With r²SCAN, we obtain for an Al2Pd2La(001) slab (space group P4/nmm, #129) (Pd-terminated, with 2 Al beneath) an E_vac − EF of 4.1 eV.
With HSE06, we obtain for a ZnSr2BaO4(130) slab (space group Cmcm, #63) (terminated by half a layer of Zn, with Ba beneath, from the bulk band edges) an ionisation energy of 4.5 eV.
Calculations on an Al2SrSi2(10-10) slab (space group P-3m1, #164) (terminated by half a layer of Sr, with AlSi beneath) with r²SCAN yield a half the trace of the surface stress tensor (tensile positive) of 0.2 N/m.
With r²SCAN, we obtain for the (210) surface of MoRuP (space group Pnma) (ending in P over Mo) a site-projected magnetic moment of the outermost Mo atoms of 0.82 μ_B.
With HSE06, we obtain for the (010) surface of NaAlF4 (space group Cmcm) (ending in Na over 2 F, from the bulk band edges) an E_vac − E_CBM of 0.3 eV.
Calculations on migration of the Ba vacancy in Ru2BaO6 (space group P-31m, #162) (ion charge: 2, path: the easiest) with HSE06 on a learned potential's paths yield a migration barrier of 2.28 eV.
Calculations on antisite Be on the Ge sublattice in BeAg2GeS4 (space group I-4, #82) (in the growth limit that most favours this defect) with r²SCAN with HSE06 band edges (remark: further charges may be stable) yield a formation energy at the VBM for charge state +2 of 2.39 eV, a formation energy at the VBM for charge state 0 of 1.96 eV and a formation energy at the VBM for charge state -2 of 3.62 eV.
Calculations on a CrInF6(10-14) slab (space group R-3, #148) (F-terminated, with F and InCrF2 beneath, from the bulk band edges) with HSE06 yield an ionisation energy of 10.2 eV.
With r²SCAN+rVV10 with HSE06 band edges, we obtain for a Si-on-Ga substitution in Ga2MgSe2S2 (space group R-3m, #166) (in the growth limit that most favours this defect) (remark: further charges may be stable) a ΔHf (EF = E_VBM + Eg/2) of 0.53 eV.
With r²SCAN, we obtain for a Cr2Hf2C3(31-1) slab (space group C2/m, #12) (Cr-terminated, with Hf2C3 beneath) a site-projected magnetic moment of the outermost Cr atoms of 1.94 μ_B.
Calculations on a Mg-on-Ga substitution in Lu3Ga5O12 garnet (Wyckoff position 16a (0, 0, 0)) with r²SCAN with HSE06 band edges (remark: further charges may be stable) yield a FWHM at room temperature of the luminescence from electron capture by a centre of charge 0 of 0.68 eV.
With r²SCAN with HSE06 band edges, we obtain for a La-site vacancy in GaLaSr2O5 (space group Fmmm, #69) an unpaired electron count at charge +1 of 0.00, an unpaired electron count at charge 0 of 1, an unpaired electron count at charge -1 of 0.00 and an unpaired electron count at charge -3 of 0.00.